DFT results

| formula | space group | theory | calculated E_gap [eV] |
|---|---|---|---|
| Br3 Li1 Pb1 | P21/m | HSE | 3.97 |